Computed values

With r²SCAN+rVV10, we obtain for a freestanding rutile-type TiO2 (P42/mnm) nanosheet with (001) faces and a thickness of 10 cation layers ((2×2) surface cell of 84 Å², 8 HF adsorbed per side) (remark: not checked against measurements; these methods wrongly put other TiO2 phases below rutile) an energy relative to the bulk rutile (P42/mnm) phase and free HF at 0 K of -273.7 meV per cation.